First-principles data

## MgV3O6 (P1)
r2SCAN+U+rVV10 results
bulk modulus: 149 GPa

## Ni9 O12 Rh2 (C2/m, no. 12)
r2SCAN+U results
bulk modulus: 198 GPa

## Na1 Se2 Si1 (P-1, no. 2)
r2SCAN+rVV10 results
bulk modulus: 19 GPa

## Al2 La2 O9 Sr1 Ti1 (P3c1, no. 158)
r2SCAN meta-GGA results
bulk modulus: 195 GPa

## N8 Ta2 Ti5 (P-1, no. 2)
DFT (PBEsol) results
bulk modulus: 281 GPa

## Ti5Re3OsPd (P4/mmm)
r2SCAN meta-GGA results
bulk modulus: 230 GPa

## Al4 Co1 La2 Os1 (P21/m, no. 11)
r2SCAN meta-GGA results
bulk modulus: 79 GPa

## B8 Pb2 Zr5 (P3m1, no. 156)
r2SCAN meta-GGA results
bulk modulus: 166 GPa

## rubidium orthoborate (P21/c, no. 14)
r2SCAN meta-GGA results
bulk modulus: 29 GPa

## Er1 Lu1 Ni1 (Pnma, no. 62)
r2SCAN meta-GGA results
bulk modulus: 69 GPa

## Cs1 P2 Ru2 (I4/mmm, no. 139)
r2SCAN meta-GGA results
bulk modulus: 58 GPa

## 2H-NaTaS2
r2SCAN meta-GGA results
bulk modulus: 88 GPa

## VRe4C3 (P-6m2)
r2SCAN meta-GGA results
bulk modulus: 390 GPa

## N2 O3 Zr3 (C2/c, no. 15)
r2SCAN meta-GGA results
bulk modulus: 169 GPa

## Ba2 La1 Pd4 Y1 (P2/c, no. 13)
r2SCAN meta-GGA results
bulk modulus: 31 GPa

## Li1 N1 Ni1 (Pmc21, no. 26)
r2SCAN meta-GGA results
bulk modulus: 66 GPa

## Cs2 In15 Sc15 Te32 (R-3m, no. 166)
r2SCAN+rVV10 results
bulk modulus: 37 GPa

## Pd9 Rh3 Y4 (Pm-3m, no. 221)
r2SCAN meta-GGA results
bulk modulus: 143 GPa

## Fe19 Ga3 Ge1 Te4 (Pmm2, no. 25)
r2SCAN meta-GGA results
bulk modulus: 102 GPa

## Cs1 In1 Sb1 (C2/m, no. 12)
r2SCAN+rVV10 results
bulk modulus: 23 GPa

## NdPaO4 (R-3m)
r2SCAN meta-GGA results
bulk modulus: 196 GPa

## Ru2 Ta1 Zr1 (Fm-3m, no. 225)
r2SCAN+rVV10 results
bulk modulus: 227 GPa

## Al3 Co1 (P63/mmc, no. 194)
r2SCAN meta-GGA results
bulk modulus: 140 GPa

## ordered AlAs0.25P0.75 (P-43m, no. 215)
r2SCAN meta-GGA results
bulk modulus: 86 GPa